Compound & Symmetry & System & Method & Remark & Result \\
\hline
F adlayer on δ-Ni2Si (100) with Ni termination, indexed with b < a < c & - & surface cell area 1.05 nm² & optB88-vdW//rev-vdW-DF2 & not checked against measurements; the surface itself rearranges; at best metastable in rev-vdW-DF2; may be far too high, as forms that rebuild the surface were set aside & E_form per adsorbate (mean, 13.4 nm⁻², F2(g) reference) -3.29 eV \\
HfZrO4 & #7 & Rh on the Hf site, ordered alloy, lowest-energy configuration for each charge state & r2SCAN & not checked against measurements & trap level E_t − E_v (0/−) 1.41 eV; d(E_T − E_V)/dp, 0/-1 level 10 meV/GPa; pressure derivative of the (0/-1) level depth below the conduction-band minimum 3 meV/GPa \\
substitutional F on the O site in amorphous In-Ga-O (In:Ga = 2:1) & - & site-averaged, E_F at the CBM, relative to ½F2 and ½O2 & HSE06 (relaxed in HSE06) & a learned potential made the glass; not checked against measurements; some of its traps are shallow in r2SCAN, and may ionise in a larger cell & E_f (q = -1) 1.18 eV \\
a-In–Ga–Zn–O with cation ratio In:Ga:Zn = 10:1:1 & - & O atom (bonded to 2 In and 1 Ga; to 3 In and 1 Ga without the defect; 3.32 Å from the defect) at an O vacancy (charge 0; the missing O was bonded to 2 In and 1 Ga; nearest metals In at 1.7 Å, In at 1.8 Å, Ga at 2.2 Å, In at 3.6 Å and Zn at 3.8 Å) & HSE06 on r2SCAN geometries & such values missed their lab check; a learned potential made the glass; it may ionize in a larger cell & ¹⁷O C_Q 2.04 MHz \\
monoclinic HfO2 & P21/c & Si on Hf's site, charge -2, no free-carrier scattering, 1e20 defects/cm³, averaged over directions & HSE06 (partly with r2SCAN force constants) + T-matrix and Boltzmann transport & the same calculation in r2SCAN missed its lab check on dopants that give free carriers; the host's anharmonic force constants fit less well than usual & κ_L (300 K, defect mass perturbation only) 12.2 W/mK \\
OH-terminated amorphous SiO2 (4.1 OH nm⁻²) & - & reaction O-H* + MoCp2H2 → O-MoH2(C5H5)* + CpH (MoCp2H2 = bis(cyclopentadienyl)dihydridomolybdenum), 1.45 nm² supercell & r2SCAN+rVV10 & this method missed its lab check on barriers; one patch of a glass that a learned potential made; the reference surface relaxed to a lower form; the slab has a lower form & saddle-point energy relative to the isolated reactants 0.04 eV \\
wurtzite AlN & #186 & native N interstitial, charge -2, spin 1/2, about Cs symmetry, nucleus: N with 4 Al at 1.88 to 1.91 Å, 5.12 Å from the atom with the most spin & DD-PBE0 on HSE06 geometries & this charge is never the stable one & a_iso(¹⁴N) 4.82 MHz; ¹⁴N anisotropic hyperfine constant b (A∥ = a + 2b) 0.91 MHz; C_Q(¹⁴N) -0.26 MHz; site spin magnetisation (Voronoi-cell integration) 0.018 electrons \\
NH2/NH-terminated β-Si3N4(0001) (6.0 NH2 nm⁻², 6.0 NH nm⁻²) & - & band of the twist of NH2 bonded to two Si (one mode per cell) at the reacting site after the step N-MoCl4* + NH3 → N-MoCl3(NH2)* + HCl (earlier: MoCl5 binds at N-H and loses Cl as HCl; one surface proton had also moved), cell area 1.5 nm² & PBEsol & not checked against measurements; the product may have lower forms & infrared intensity per cell for polarization perpendicular to the surface 2.0 km/mol \\
HfO2 with an interfacial layer of SiO2 on Si0.75Ge0.25(001) strained to match silicon & - & O atom (bonded to 2 Si at 1.61 to 1.69 Å with an angle of 157°; 1.7 Å from the defect's centre; 0.1 Å into the amorphous SiO2 from the Si0.75Ge0.25/SiO2 interface at the channel's lower face) at a Si dangling bond (backed by two Ge and one O) (charge -1; at the Si0.75Ge0.25/SiO2 interface at the channel's lower face) in a stack & r2SCAN ΔSCF on HSE06 geometries & atoms' shifts narrowly missed their lab check; one small model of the interface; the alloy is an ordered stand-in & O 1s CLS vs. the same atom with the defect absent -0.99 eV \\
MoBr4 & #12 & - & RPBE//rev-vdW-DF2 & not checked against measurements; open d shells are described poorly without a U & Gibbs free energy of formation at 200 °C from solid Mo and Br2 gas at 1 bar (harmonic approximation) -0.130 eV atom⁻¹; Gibbs free energy of formation at 300 °C from solid Mo and Br2 gas at 1 bar (harmonic approximation) -0.066 eV atom⁻¹; Gibbs free energy of formation at 400 °C from solid Mo and Br2 gas at 1 bar (harmonic approximation) -0.003 eV atom⁻¹ \\
NaCl-type GaN with 8.33% Zn and 4.17% Nb substitution on the cation sublattice & - & relaxed lattice parameters and positions (zero stress), one Ga42Zn4Nb2N48 SQS, no configurational averaging & r2SCAN & the same calculation in HSE06 missed its lab check & theoretical E_gap (counting any defect levels) 1.17 eV \\
O vacancy that has trapped two H in amorphous In–Ga–Zn oxide of composition In:Ga:Zn = 5:1:6 & - & mean value over the sites & HISS & a learned potential made the glass; not checked against measurements & lowest single-jump barrier, M–H → M′–H, charge 0 0.71 eV \\
isolated neutral V–As atom pair & - & most stable electronic state found within the spin-unrestricted approach & scalar-relativistic r2SCAN & - & ⟨S²⟩ at 0.6 Å 0.00; ⟨S²⟩ at 0.7 Å 0.00; ⟨S²⟩ at 0.8 Å 0.00; ⟨S²⟩ at 0.9 Å 0.00; ⟨S²⟩ at 1 Å 2.01; ⟨S²⟩ at 1.1 Å 6.02 \\
diamond cubic Si & - & vanadium at an interstitial site, charge state +2, 3 unpaired electrons, free-carrier scattering neglected, defect concentration 1 × 10²⁰ cm⁻³ & PBEsol (partly with r2SCAN force constants) + T-matrix and Boltzmann transport & the same calculation in r2SCAN missed its lab check on dopants that give free carriers; leaves out scattering by the defect's spin or reorientation & κ_ph at T = 200 K 129 W/mK; κ_ph at T = 400 K 63.8 W/mK; κ_ph at T = 600 K 42.9 W/mK \\
ZrCl4(PH3)(g) dissociating to ZrCl4(g) and PH3(g) & - & - & PBE0-D3(BJ)//ωB97X-D3(BJ) & not checked against measurements & bond dissociation energy at 0 K 0.45 eV \\
InGaZnO4 (amorphous) & - & one H2 molecule, most favorable site in one cell, center to nearest glass atom 2.5 Å before insertion, shortest contact after insertion 2.20 Å for H–O, no thermal motion & r2SCAN+rVV10 & a learned potential made the glass; for the intact gas, which may also react with the glass & highest harmonic normal-mode frequency of the gas species with the glass network fixed 4160 cm^-1; 2nd highest harmonic normal-mode frequency of the gas species with the glass network fixed 600 cm^-1; guest harm. vib. freq. (3rd highest, glass fixed) 460 cm^-1; 4th highest harmonic frequency of the guest (host atoms fixed) 410 cm^-1; 5th highest harmonic frequency of the guest (host atoms fixed) 370 cm^-1; 6th highest harmonic frequency of the guest (host atoms fixed) 230 cm^-1 \\